First-principles data

Task: estimate the r2SCAN (VASP) result for Sb-site P at the (111) ISF in AlSb (F-43m, No. 216) (net charge 0 e).
Answer: V_rel (far from the fault) -21.3 Å^3

Q: What does PBE0-D3(BJ)//ωB97X-D3(BJ) give for the gas-phase dissociative ionization e⁻ + Y(OMe)2 → Y(OMe) + OCH3⁺ (rearranged) + 2 e⁻ (remark: not checked against measurements)?
A: The 0 K thermochemical threshold energy is 11.78 eV.

Task: estimate the r2SCAN+rVV10 result for a vacuum-separated Hf0.5Zr0.5O2 (-101) slab containing 8 cation layers and constructed from the monoclinic structure (space group P21/c) (alternating Hf/Zr layers, 1 substitution(s) of 2 F for one O per 35 Å² cell on each side) (remark: not checked against measurements).
Answer: longitudinal surface stress along the 5.21 Å edge of the surface cell (negative if compressive) 0.69 N/m, surface stress σs perpendicular to the 5.21 Å cell vector (negative if compressive) 2.09 N/m and magnitude of the surface shear stress along the 5.21 Å cell edge 0.01 N/m

Task: estimate the PBEsol on HSE06 geometries result for an interstitial carbon atom in alpha-Al2O3 (charge +3, spin 1/2, about C1 symmetry, nucleus: O with 4 Al at 1.85 to 2.01 Å, 2.49 Å from the atom with the most spin) (remark: a lower, rearranged state exists).
Answer: a_iso(¹⁷O) -12.9 MHz, ¹⁷O anisotropic HFCC A_aniso (A∥ = A_iso + 2A_aniso) -6.32 MHz, nuclear quadrupole coupling constant of ¹⁷O 2.20 MHz and Voronoi spin population of the atom 0.039 electrons

Task: estimate the DFT-r2SCAN result for a single N-for-O substitution in an amorphous oxide with cation composition In:Ga:Zn = 2:1:1 (charge 0, with N bonded to Ga at 1.86 Å, Zn at 1.87 Å, In at 2.12 Å) (remark: a learned potential made the glass).
Answer: q_Bader of that N -1.17 e

Q: What does DFT-HSE06 give for an interstitial iron atom in baddeleyite-type HfO2 (charge -1, spin 1/2, about C1 symmetry, nucleus: Hf with 7 O at 2.10 to 2.26 Å and 1 Fe at 2.70 Å, 2.7 Å from the atom with the most spin) (remark: hardly checked against measurements for such a metal; the orbital term is left out, and may be large; the isotropic part lacks core polarization)?
A: The A_iso(¹⁷⁷Hf) is -5.49 MHz and the ¹⁷⁷Hf anisotropic hyperfine parameter b (A∥ = a + 2b) is -3.85 MHz.

Q: What does r2SCAN + SOC give for LaNi2Sn2 (P4/nmm, No. 129) (crystal structure from r2SCAN)?
A: The G/A (ballistic) across (001) is 0.428 ×10¹⁵ S/m², the G/A (ballistic) across (100) is 0.593 ×10¹⁵ S/m², the G/A (ballistic) across (110) is 0.607 ×10¹⁵ S/m², the G/A (ballistic) across (101) is 0.588 ×10¹⁵ S/m² and the G/A (ballistic) across (111) is 0.599 ×10¹⁵ S/m².

Q: What does a collision-limit estimate on PBE0-D3(BJ) give for the gas-phase reaction SiEtF3 → SiEtF2 + F (remark: not checked against measurements)?
A: The common logarithm of an upper bound on the high-pressure-limit rate constant in s⁻¹ at 200 °C is -54.8, the common logarithm of an upper bound on the high-pressure-limit rate constant in s⁻¹ at 300 °C is -42.2 and the common logarithm of an upper bound on the high-pressure-limit rate constant in s⁻¹ at 400 °C is -33.3.

Task: estimate the DFT-r2SCAN result for an interstitial iron atom in low quartz (O2Si) (in the lowest-energy configuration along its migration path) (remark: the supercell may bias an open shell's anisotropy; not checked against measurements).
Answer: lowest eigenvalue of the elastic dipole tensor in charge state +2, with the Fermi level at the VBM (positive for lattice expansion) -1.2 eV, intermediate principal value of the elastic dipole tensor (positive = expansive) for charge state +2, Fermi level at the VBM -0.5 eV and highest principal component of the elastic dipole tensor, P_max (charge state +2, Fermi level at the valence band maximum, positive for expansion of the host) 4.7 eV

Q: What does DFT-HSE06 give for ruthenium incorporated on the gallium sublattice in wurtzite GaN (P63mc, No. 186) (total magnetic moment 3 μB for q = 0 and 4 μB for q = -1, metastable configuration at q = 0) (remark: a lower electronic state was found; the spin is unsure; such values missed their lab check)?
A: The reorganization energy in charge state 0, from the optimized geometry of charge state -1 is 0.69 eV, the Huang–Rhys factor in charge state 0, starting from the geometry of charge state -1 is 23, the ħΩ (charge 0, 0/-1 configuration coordinate) is 26 meV, the reorganization energy in charge state -1, from the optimized geometry of charge state 0 is 0.77 eV, the Huang–Rhys factor in charge state -1, starting from the geometry of charge state 0 is 24 and the ħΩ (charge -1, 0/-1 configuration coordinate) is 28 meV.

Q: What does DFT-HSE06 give for interstitial H near the interface of amorphous Al2O3 on amorphous InGaZnO4 (4.5 Å into the amorphous InGaZnO4 from interface 1, bonded to 1 O at charge +1, bonded to 1 Ga at charge -1) (remark: one site in one model; one charge is only metastable; the glass itself may hold the carrier; its depth differs with its charge; this method missed its lab check)?
A: The ε(+1/-1) − E_VBM, a-InGaZnO4 is 3.22 eV, the separation between the amorphous InGaZnO4 conduction-band edge and the +1/-1 trap level, EC − Et is -0.59 eV, the ε(+1/-1) − E_VBM, a-Al2O3 is 2.78 eV and the separation between the amorphous Al2O3 conduction-band edge and the +1/-1 trap level, EC − Et is 2.66 eV.

Q: What does PBEsol on HSE06 geometries give for an interstitial hydrogen atom in cubic GaP (charge 0, spin 1/2, about C3v symmetry, nucleus: Ga with 4 P at 2.37 to 2.63 Å, with the most spin) (remark: this charge is never the stable one)?
A: The Voronoi spin population of the atom is 0.232 electrons.

Task: estimate the r2SCAN+rVV10 result for ZrCp(NMe2)3 adsorbed on Ru(0001), with a full layer of H in fcc hollows (molecularly adsorbed at 0.99 per nm²) (remark: not checked against measurements; at best metastable, as a reacted form is lower in r2SCAN+rVV10).
Answer: energy of adsorption, negative when adsorption is favorable -1.08 eV

Q: What does r2SCAN+rVV10 on rev-vdW-DF2 geometries give for an ordered monolayer of the thiol C4H10S (R-SH → RS* + H*, R = butyl, H* on a surface anion) on adsorbate-free monoclinic ZrO2(-111) surface (remark: this kind of calculation missed its lab check; at one density or more, protons moved, so the layer isn't quite the equation's product)?
A: The coverage Γ with the lowest energy per adsorbed molecule (2.25 or 4.51) is 2.25 molecules/nm².

Q: What does rev-vdW-DF2 give for Al(dmap)(CH3)2 adsorbed on Ni(111) (dmap: 1-dimethylamino-2-propoxide) (remark: this method missed its lab check on binding energies)?
A: The harmonic ΔG_ads at 200 °C, 10 Pa is 0.17 eV, the harmonic ΔG_ads at 300 °C, 10 Pa is 0.45 eV and the harmonic ΔG_ads at 400 °C, 10 Pa is 0.73 eV.

Q: What does ωB97X-D3(BJ) give for gaseous BHMeCl⁺ (doublet, cation of: chloro(methyl)borane)?
A: The B Hirshfeld charge is 0.31 e, the Hirshfeld net atomic charge of the lone H substituent at the central B is 0.10 e, the Hirshfeld partial charge on the methyl (Me) ligand is 0.35 e, the Cl Hirshfeld charge is 0.24 e, the net Hirshfeld spin population at the B site is 0.21 and the Hirshfeld spin population ρ_spin of the single-atom H substituent on the central B is 0.18.